Mn substituting for Al at the Σ5 (310)[001] symmetric tilt grain boundary in L12 Al3Sc, substituting for Al 0.4 Å from the boundary plane, one solute atom per 1.06 nm² | r2SCAN (remark: not checked against measurements) | E_seg relative to a substitutional site in bulk Al₃Sc (negative if bound) -0.34 eV